Simulation summary

Y2GeO5 (10-1) surface (#15)
functional: DFT (r2SCAN)
surface energy: 1.01 J/m²

Bi31CrO32Se16 (001) surface (#35)
functional: DFT (r2SCAN)
surface energy: 0.54 J/m²